{"formula": "Ru substituting for Ti at the (011) twin boundary in C54 TiSi2", "case": "most stable site, one solute atom per 1.13 nm², with a the shortest axis and c the longest", "xc": "r²SCAN", "distance between the ruthenium solute and its closest silicon neighbor [Å]": 2.46, "distance between the ruthenium solute and its closest titanium neighbor [Å]": 3.19, "net atomic charge of the Ru solute (Bader) [e]": -0.71, "Voronoi atomic volume of segregated Ru [Å³]": 13.9}